- adsorption system of InCl3 on hydroxylated In2O3(111) (bixbyite), 3.4 bridging OH nm^-2, coverage 0.56 per nm², intact: r²SCAN+rVV10 shortest Cl(adsorbate)-In(surface) bond length 2.77 Å, shortest In(adsorbate)-O(surface) bond length 2.18 Å, d_min(H···Cl) for O-H···Cl hydrogen bonds donated by the surface 2.10 Å, largest In-Cl bond length change upon adsorption 0.185 Å
- TiCl4 adsorbate on a clean InAs(110) substrate, coverage 0.64 per nm², intact: r²SCAN+rVV10 shortest Cl(adsorbate)-In(surface) bond length 2.69 Å, shortest Ti(adsorbate)-As(surface) bond length 2.49 Å, largest Ti-Cl bond length change upon adsorption 0.234 Å
- AlCl3 adsorbate on a clean InP(110) substrate, coverage 0.68 per nm², intact: r²SCAN+rVV10 shortest Cl(adsorbate)-In(surface) bond length 2.75 Å, shortest Al(adsorbate)-P(surface) bond length 2.36 Å, largest Al-Cl bond length change upon adsorption 0.130 Å